With harmonic transition-state theory on RPBE//rev-vdW-DF2, we obtain for the reaction N2O* → NO* + N* on Rh(111) precovered with 1.9 (EtCp) per nm² (1.57 nm² cell) a log10 of the reverse reaction rate per site in s⁻¹ at unit coverages and 300 °C of -2.5 and a log10 of the reactive sticking probability at 300 °C, assuming no blocking by the layer of -7.1. Calculations on the elementary step Ir(CH2CHCH2)(CO)3* + * → Ir(CH2CHCH)(CO)3* + H* on Ir(111) with harmonic transition-state theory on RPBE//rev-vdW-DF2 (remark: the barrier may be far too high, as the path may not begin at the reactant's lowest pose; it probably has a faster way to split) yield a log10 of the reverse reaction rate per site in s⁻¹ at unit coverages and 300 °C of 6.5 and a log10 of the reactive sticking coefficient at 300 °C of 0.0. With harmonic transition-state theory on rev-vdW-DF2, we obtain for CO2* → CO* + O* on Mo(321) at a CO precoverage of 9.0 nm⁻² (1.11 nm² cell) (remark: this method missed its lab check on clean surfaces' barriers; the surface itself rearranges; the layer rearranges into a lower form than its reference; the layer rearranges into a higher form than its reference, and a lower one may exist; the layer has a lower arrangement that the search missed; the barrier may be far too high, as the path may not begin at the reactant's lowest pose; the search may have missed a lower arrangement of the layer) a log10 of the reverse reaction rate per site in s⁻¹ at unit coverages and 300 °C of 0.4. With harmonic transition-state theory on optB88-vdW//rev-vdW-DF2, we obtain for the reaction Ru(C2H5)Cp(CO)2* + O* → Ru(C2H4)Cp(CO)2* + OH* on Ru(10-11) (remark: the same calculation in rev-vdW-DF2 missed its lab check on barriers; a ligand is bound by another atom than usual; an adsorbate's ring lies on the surface, and has nearly left its metal; the barrier may be far too high, as the path may not begin at the reactant's lowest pose; only an estimate, as no saddle converged; further bonds break past the saddle) a log10 of the reverse reaction rate per site in s⁻¹ at unit coverages and 300 °C of -7.7.